Compound & Symmetry & Theory & Result \\
\hline
KMnPO3F3 & P21/c & r²SCAN+U & √⟨u_a²⟩ of P at 298 K 0.082 Å; root-mean-square displacement of phosphorus atoms along b at 298 K 0.093 Å; 298 K rms displacement ⟨u_c²⟩^(1/2) of phosphorus atoms 0.082 Å; √⟨u_a²⟩ of O at 298 K 0.101 Å; root-mean-square displacement of oxygen atoms along b at 298 K 0.122 Å; 298 K rms displacement ⟨u_c²⟩^(1/2) of oxygen atoms 0.108 Å \\
monoclinic RhNbO4 & P2/c, #13 & DFT (r2SCAN) & √⟨u_a²⟩ of O at 298 K 0.074 Å; root-mean-square displacement of oxygen atoms along b at 298 K 0.074 Å; 298 K rms displacement ⟨u_c²⟩^(1/2) of oxygen atoms 0.070 Å \\
tetragonal ZnCoON & P4/nmm, #129 & DFT (r2SCAN) & 298 K rms displacement ⟨u_c²⟩^(1/2) of zinc atoms 0.131 Å; √⟨u_⊥c²⟩ of Zn at 298 K 0.080 Å; 298 K rms displacement ⟨u_c²⟩^(1/2) of cobalt atoms 0.079 Å; √⟨u_⊥c²⟩ of Co at 298 K 0.073 Å; 298 K rms displacement ⟨u_c²⟩^(1/2) of oxygen atoms 0.104 Å; √⟨u_⊥c²⟩ of O at 298 K 0.078 Å \\
monoclinic BaMnB2O5 & P21/c, #14 & r²SCAN+U & √⟨u_a²⟩ of B at 298 K 0.086 Å; root-mean-square displacement of boron atoms along b at 298 K 0.080 Å; 298 K rms displacement ⟨u_c²⟩^(1/2) of boron atoms 0.094 Å; √⟨u_a²⟩ of O at 298 K 0.102 Å; root-mean-square displacement of oxygen atoms along b at 298 K 0.092 Å; 298 K rms displacement ⟨u_c²⟩^(1/2) of oxygen atoms 0.111 Å \\